First-principles data

With DFT-PBE, we obtain for ordered NaBiS1.5Se0.5 [Imm2, No. 44] (-2.4% uniaxial strain along [010]) a cell length a of 5.748 Å, a cell length b of 5.656 Å, a cell length c of 12.02 Å, a crystallographic density Dx of 5.433 g cm⁻³, a mean NN distance of 2.822 Å and a shortest bond length from Na to its first coordination sphere of 2.830 Å. With DFT-PBEsol, we obtain for InGa3Al2N6 [Cm, No. 8] (+1.5% biaxial strain in the (010) plane) a cell length a of 17.03 Å, a cell length b of 3.177 Å, a cell length c of 5.284 Å, a crystallographic density Dx of 5.368 g cm⁻³, a mean NN distance of 1.941 Å and a shortest bond length from Ga to its first coordination sphere of 1.930 Å.